Calculated properties

When TaNi2Te2 in Pnma is calculated with r2SCAN+rVV10, the formation energy per atom is -0.39 eV/atom.
When MoLaS3 in R-3 is calculated with DFT-r2SCAN, the formation energy per atom is -1.36 eV/atom.
We ran DFT-r2SCAN on TaBe2N3 in Cmc21 and found that its formation energy per atom is -1.16 eV/atom.
We ran r2SCAN+rVV10 on NaSb2Te2 in Immm and found that its formation energy per atom is -0.38 eV/atom.
We ran DFT-r2SCAN on Sn2Ir3Y in R3m and found that its formation energy per atom is -0.43 eV/atom.
We ran r2SCAN+rVV10 on CdIn2Se4 in P4122 and found that its formation energy per atom is -0.67 eV/atom.
When BiAc2O2 in Cmce is calculated with DFT-r2SCAN, the formation energy per atom is -2.89 eV/atom.
When W8Se11S14 in P-3 is calculated with r2SCAN+rVV10, the formation energy per atom is -0.58 eV/atom.
We ran DFT-r2SCAN on NaCa13Cm(O2)15 in I4 and found that its formation energy per atom is -2.06 eV/atom.
When Al2Ga4MnTa in P4/nmm is calculated with DFT-r2SCAN, the formation energy per atom is -0.09 eV/atom.
When K15MgSc2In13SnO32 in Cm is calculated with DFT-r2SCAN, the formation energy per atom is -1.96 eV/atom.
When InZnCd2MgLiS6 in P2/m is calculated with r2SCAN+rVV10, the formation energy per atom is -1.00 eV/atom.
When chalcopyrite AlAgS2 is calculated with r2SCAN+rVV10, the formation energy per atom is -0.91 eV/atom.
We ran DFT-r2SCAN on WHf11Sc12N24 in P-6m2 and found that its formation energy per atom is -2.03 eV/atom.
We ran r2SCAN+rVV10 on RhTlTe2 in P63/mmc (non-spin-polarized) and found that its formation energy per atom is -0.36 eV/atom.
We ran DFT-r2SCAN on Sn4Hf7C5 in P-3m1 (non-spin-polarized) and found that its formation energy per atom is -0.73 eV/atom.